Calculated properties

[binary-encounter-Bethe (BEB) theory on Hartree-Fock orbitals with an ωB97M-V threshold] gaseous Ni(CO)2(PF3), name: dicarbonyl(trifluorophosphine)nickel (remark: not checked against measurements; its ionization threshold is unsure; Hartree-Fock's electronic state may differ from DFT's): total electron-impact ionization cross section at 10 eV = 0.102 Å², total electron-impact ionization cross section at 12 eV = 0.312 Å², total electron-impact ionization cross section at 15 eV = 0.788 Å², total electron-impact ionization cross section at 20 eV = 2.01 Å², total electron-impact ionization cross section at 30 eV = 5.74 Å², total electron-impact ionization cross section at 50 eV = 10.0 Å²
[rev-vdW-DF2 on r2SCAN+rVV10 geometries] free-standing monolayer h-BN with a four-atom hole (one N and its three neighbours) whose 6 rim atoms are O-substituted, plus one adsorbed Nb atom (remark: not checked against measurements; the top is a crossing of two electronic states; assumes that the spin changes freely): barrier to pass through the sheet from where it lands = 0.19 eV
[r2SCAN + a Boltzmann size-effect model] CsCl-type ruthenium monosilicide, (001) top surface, current along [100], single crystal with fully diffuse surfaces (remark: not checked against measurements; its bulk resistivity comes from a calculation that missed its lab check): square-wire resistivity at 295 K (5 nm wide) = 35.8 μΩ cm, square-wire resistivity at 295 K (10 nm wide) = 20.2 μΩ cm, square-wire resistivity at 295 K (20 nm wide) = 12.3 μΩ cm
[PBE0-D3(BJ)] gas-phase reaction cyclo[C(CH3)CH2CH2CHCHCH] → cyclo[C(CH2)CH2CHCHCHCH] + H2 (remark: not checked against measurements): reaction enthalpy at 298 K = 128.3 kJ/mol, reaction entropy at 298 K and 1 bar = 120 J/(mol K)